Simulation summary

## rhombohedral In3Al2BiSb4 in R3m, wavelength: 980, thickness: 1000, diameter: 20, bias: 1, gap: HSE06, bands: hse06
AMSET (on HSE06's bands) results
photodiode electron mobility μn: 12497 cm2/V·s
hole drift mobility in the photodiode: 899.2 cm2/V·s

## K3Na3Sc2In4O12 in P-3m1
r2SCAN results
density: 4.88 g cm⁻³
decomposition energy ΔEd (compound minus competing phases): 10 meV per atom
crystal binding energy relative to isolated atoms: 4.65 eV atom⁻¹

## orthorhombic Y8Pt8O27 in Pmm2
r2SCAN results
E_form: -2.23 eV atom⁻¹

## rhombohedral Ru4ZnSi3 in R-3m, spin-orbit: if heavy
r2SCAN results
300 K resistivity of 8-nm-wide square nanowires from r2SCAN, corrected for spin-orbit interaction where applicable: 22.8 μΩ·cm